Compound; System; Theory; Height above the topmost non-hydrogen atom of the adsorbate-free surface [Å]
clean (-111) face of ZrO2 in the monoclinic phase; Zr atom (bonded to 3 N, H and 5 C, and to O of the surface) of intact adsorbed ZrCp(NMe2)3, adsorbed at an areal density of 0.75/nm²; r2SCAN+rVV10; 1.9